Computed values

| crystal | symmetry | system | method | remark | result |
|---|---|---|---|---|---|
| trigonal Cu2Ga3 | P-3m1, trigonal | +2.25% [0001] uniaxial strain, lateral dimensions fixed | DFT (PBEsol) | - | D(E) averaged from about 0.2 eV below to about 0.2 eV above EF 0.371 states/eV per atom; strain energy 3.635 meV per atom; uniaxial stress (+ tensile, − compressive) 3.119 GPa |
| PtAg3 | Pm-3m | - | rev-vdW-DF2 | - | D(E) averaged from about 0.2 eV below to about 0.2 eV above EF 0.333 states/eV per atom; ⟨vF⟩ 8.575 10⁵ m/s |
| cubic Na2RuBr6 | Fm-3m, cubic | - | OFR2 | - | D(E) averaged from about 0.2 eV below to about 0.2 eV above EF 0.513 states/eV per atom; spin polarization near the Fermi level -99.69 %; maximum local spin moment 1.364 μ_B |
| tetragonal Ir2ZnAl | P4/mmm, tetragonal | - | DFT (PBEsol) | - | D(E) averaged from about 0.2 eV below to about 0.2 eV above EF 0.245 states/eV per atom; ⟨vF⟩ 8.849 10⁵ m/s; modulus of rigidity (Hill average) 118.6 GPa; Young's modulus (Voigt–Reuss–Hill average) 305.9 GPa; elastic stiffness c11 373.1 GPa; elastic stiffness c12 177.7 GPa |
| Ba2AgCu | R3m | -3% biaxial strain in the (11-20) plane | hybrid DFT (HSE06) | - | D(E) averaged from about 0.2 eV below to about 0.2 eV above EF 0.595 states/eV per atom; ⟨vF⟩ 4.322 10⁵ m/s; strain energy 6.845 meV per atom; average in-plane normal stress (+ tensile, − compressive) -0.958 GPa |
| tetragonal TaRhAu2 | P4/mmm, tetragonal | at the lattice parameters of TaRhNi2 | DFT (LDA) | - | D(E) averaged from about 0.2 eV below to about 0.2 eV above EF 1.133 states/eV per atom; ⟨vF⟩ 2.623 10⁵ m/s |
| tetragonal AgAl4 | I4/mmm, tetragonal | - | vdW-DF-cx | doubtful | D(E) averaged from about 0.2 eV below to about 0.2 eV above EF 0.333 states/eV per atom |
| orthorhombic TaRuRhCu | Pmmm, orthorhombic | - | HISS | - | D(E) averaged from about 0.2 eV below to about 0.2 eV above EF 0.492 states/eV per atom; ⟨vF⟩ 4.588 10⁵ m/s |